Calculated properties

Crystal & Space group & System & Theory & Theoretical band gap [eV] \\
\hline
ordered Sc$_{0.5}$Ga$_{0.5}$N & P3m1, No. 156 & strained +5.4% in shear between [11$\bar{2}$0] and [0001] & DFT-PBE & 2.37 \\
Hf2Ni2Sn & P4/mbm & +1.5% uniaxial strain along [100] & DFT-PBE & 0.00 \\
CdZn3S2Te2 & Amm2 & Ima2 order & DFT-PBEsol & 0.51 \\
Co2InSb & P21 & -1.5% uniaxial strain along [001] & DFT (LDA) & 0.00 \\
CdInAlO4 & Imma & -2.4% biaxial strain in the (001) plane & vdW-DF-cx & 1.42 \\
Cu$_{2}$NiPbS$_{4}$ & I$\bar{4}$, No. 82 & uniaxial strain ∥ [001]: -1.6% & DFT-PBEsol & 0.00 \\
In$_{2}$GeSiO$_{7}$ & Cm, No. 8 & strained +4.5% in shear between [100] and [010] & DFT-PBEsol & 2.45 \\
NbTiN$_{2}$ & P$\bar{6}$m2, No. 187 & - & WC & 0.00 \\
MnTiPSb & P3m1, No. 156 & at 2 GPa & AM05 & 0.00 \\
Ba$_{3}$ZrTi$_{2}$O$_{9}$ & Pmm2, No. 25 & - & HSEsol & 3.60 \\
Ge2Bi2S5 & Cm & - & DFT-PBEsol & 0.43 \\
Fe$_{3}$Co$_{3}$Ga$_{2}$C & P4mm, No. 99 & at 4.5 GPa & DFT-PBE & 0.00 \\